Computed values

Mg4LaIr2 (P4_2/mnm) was studied in DFT-r2SCAN, where its density of states N(E) averaged over approximately E_F ± 0.4 eV equals 0.392 states/eV per atom.

SrCo2GeP (I4mm) was studied in PET-OMat-S (machine-learned potential), where its formation energy from the elements equals -0.6 eV atom⁻¹.